First-principles data

PBE0-1/3 predicts that Al4P3Sb [P3m1] has a computed electronic band gap of 2.02 eV.
PET-OMat-S (machine-learned potential) predicts that cubic NiAlP [F4̄3m] has a longitudinal sound speed in the polycrystalline material of 6.194 km/s, a polycrystalline shear wave velocity of 2.775 km/s and a Debye characteristic temperature from elastic data of 390.4 K.
GGA-PBEsol gives A15 tungsten a frequency of the lowest Γ-point optical mode (negative values denote imaginary frequencies) of 100.0 cm^-1.
PBEsol+U predicts that cubic Zn₆ZrO₈ [Fm3̄m] (remark: without LO-TO splitting) has a highest optical phonon frequency at Γ of 626 cm^-1.
PET-MAD-S 1.6 (machine-learned potential) gives tetragonal AgHg₂InS₄ [I4̄2m] (uniaxial strain ∥ [001]: +1%) (remark: without LO-TO splitting) a highest optical phonon frequency at Γ of 297 cm^-1.
TM gives Co2GeS4 [I-42m] a net magnetic moment μ of 0.00 μ_B/atom.
r²SCAN predicts that Cs4Cu4Te3Se [Cm] (-4.5% uniaxial strain along [100], other dimensions held) has an E(ε) − E(0) of 6.151 meV atom⁻¹ and a σ (uniaxial, tension positive) of -1.096 GPa.
r²SCAN0 predicts that rhombohedral Rb₂K₂BeAsP [R3m] has a computed electronic band gap of 2.34 eV.
GGA-PBEsol gives orthorhombic MgSe₂ [Pnnm] (in the MgTe₂ lattice) (remark: doubtful) an εs of 29.2.
HSE gives MoSi2-type Zr₂Pd [I4/mmm] a N(E) within ~0.2 eV of EF of 0.526 states/eV per atom and a mean Fermi velocity ⟨vF⟩ of 5.610 10⁵ m/s.
r²SCAN predicts that monoclinic SrZrPb₂O₇ [C2] (remark: doubtful) has an εs of 24.2.
HSE gives monoclinic Ta₄Si₃Ge [C2/m] (remark: doubtful: it includes the strain energy of another functional's geometry) a ΔHf of -0.26 eV per atom.